First-principles data

When Ca2RhPt3Si4 [P-4m2] is calculated with DFT (LDA), the density of states within about 0.4 eV of the Fermi level is 0.419 states/eV per atom.
When the neutral point defect V_C (site 1 of 4) in SnSi₅C₄Ge₂ [Pmm2] (periodic cell with 48 atoms) is calculated with HSEsol, the density of states within about 0.4 eV of the Fermi level is 0.066 states/eV per atom.